ωB97M-V/SMD//B3LYP-D4 run on the first transition state in the aqueous cleavage of the Si-N bond of Si(OH)3-N(CH3)2 (a cluster model of SiCN) by acid hydrolysis with H3O⁺, 3 further explicit waters, etchant at 1 mol/L, associative path; at this point: Si-O forms finished: Si-N WBO (bond to leaving group) = 0.48, IAO charge on the central Si atom = 1.87 e, IAO charge on the leaving N = -0.48 e, Wiberg bond index of the forming Si–O bond = 0.24
ωB97M-V/SMD//B3LYP-D4 run on fourth intermediate in the aqueous cleavage of the Si-N bond of SiH2(NH2)-NHSiH3 (a cluster model of hydrogen-rich nitride or polysilazane) by water (helped by H3PO4), 3 further explicit waters, etchant at 1 mol/L, associative path; at this point: adduct finished: Si-N WBO (bond to leaving group) = 0.44, IAO charge on the central Si atom = 1.24 e, IAO charge on the leaving N = -0.93 e
ωB97M-V/SMD//B3LYP-D4 run on eighth intermediate in the aqueous cleavage of the Si-N bond of Si(NH2)3-N(CH3)SiH3 (a cluster model of SiCN) by water (helped by H3PO4), 3 further explicit waters, etchant at 1 mol/L, associative path; at this point: adduct finished: Si-N WBO (bond to leaving group) = 0.45, IAO charge on the central Si atom = 1.74 e, IAO charge on the leaving N = -0.79 e, Si-O Wiberg bond order (new bond) = 0.73
ωB97M-V/SMD//B3LYP-D4 run on third intermediate in the aqueous cleavage of the Si-N bond of Si(NH2)F2-NH2 (a cluster model of silicon nitride) by HF with H3O⁺, 3 further explicit waters, etchant at 1 mol/L, its parts already together, associative path; at this point: adduct finished: Si-N WBO (bond to leaving group) = 0.53, IAO charge on the central Si atom = 2.03 e, IAO charge on the leaving N = -0.78 e
ωB97M-V/SMD//B3LYP-D4 run on the second intermediate in the aqueous cleavage of the Si-N bond of Si(CH3)(NH2)2-NHSiH3 (a cluster model of SiCN) by H3PO4, 3 further explicit waters, etchant at 1 mol/L, associative path; at this point: adduct finished: Si-N WBO (bond to leaving group) = 0.81, IAO charge on the central Si atom = 1.67 e, IAO charge on the leaving N = -1.17 e, Si-O Wiberg bond order (new bond) = 0.65
ωB97M-V/SMD//B3LYP-D4 run on second intermediate in the aqueous cleavage of the Si-N bond of Si(NH2)3-NHSiH3 (a cluster model of silicon nitride) by H3PO4 with H3O⁺, 3 further explicit waters, etchant at 1 mol/L, its parts already together, associative path; at this point: adduct finished: Si-N WBO (bond to leaving group) = 0.86, IAO charge on the central Si atom = 1.77 e, IAO charge on the leaving N = -1.17 e, Si-O Wiberg bond order (new bond) = 0.69
ωB97M-V/SMD//B3LYP-D4 run on fifth intermediate in the aqueous cleavage of the Si-N bond of Si(NHSiH3)F2-NHSiH3 (a cluster model of silicon nitride) by water (helped by H3PO4), 3 further explicit waters, etchant at 1 mol/L, associative path; at this point: adduct finished: Si-N WBO (bond to leaving group) = 0.45, IAO charge on the central Si atom = 1.86 e, IAO charge on the leaving N = -0.93 e
ωB97M-V/SMD//B3LYP-D4 run on first transition state along the H2SO4-mediated Si–N hydrolysis pathway of an aqueous Si(OH)3-NH2 cluster representing Si3N4, 3 further explicit waters, etchant at 1 mol/L, its parts already together, associative path; at this point: Si-O forms finished: Si-N WBO (bond to leaving group) = 0.52, IAO charge on the central Si atom = 1.90 e, IAO charge on the leaving N = -0.78 e, Wiberg bond index of the forming Si–O bond = 0.22
ωB97M-V/SMD//B3LYP-D4 run on second intermediate in the aqueous cleavage of the Si-N bond of Si(NH2)3-NHSi(NH2)3 (a cluster model of silicon nitride) by water, 3 further explicit waters, in pure water, associative path; at this point: adduct finished: Si-N WBO (bond to leaving group) = 0.39, IAO charge on the central Si atom = 1.71 e, IAO charge on the leaving N = -0.94 e, Si-O Wiberg bond order (new bond) = 0.89
ωB97M-V/SMD//B3LYP-D4 run on second intermediate minimum on the reaction profile for Si–N scission by OH⁻ in the water-solvated silicon nitride model cluster SiF3-NHSi(OH)3, 3 further explicit waters, etchant at 1 mol/L, associative path; at this point: adduct finished: Si-N WBO (bond to leaving group) = 0.65, IAO charge on the central Si atom = 1.91 e, IAO charge on the leaving N = -1.22 e
ωB97M-V/SMD//B3LYP-D4 run on second intermediate in the aqueous cleavage of the Si-N bond of Si(NHSiH3)2(NH2)-NH2 (a cluster model of silicon nitride) by F⁻, 3 further explicit waters, etchant at 1 mol/L, associative path; at this point: adduct finished: Si-N WBO (bond to leaving group) = 0.45, IAO charge on the central Si atom = 1.75 e, IAO charge on the leaving N = -0.78 e, Si-F Wiberg bond order (new bond) = 0.44
ωB97M-V/SMD//B3LYP-D4 run on seventh transition state in the aqueous cleavage of the Si-N bond of Si(NH2)2F-NHSiH3 (a cluster model of silicon nitride) by HF, 6 further explicit waters, etchant at 1 mol/L, associative path; at this point: Si-N breaks finished: Si-N WBO (bond to leaving group) = 0.14, IAO charge on the central Si atom = 1.87 e, IAO charge on the leaving N = -0.98 e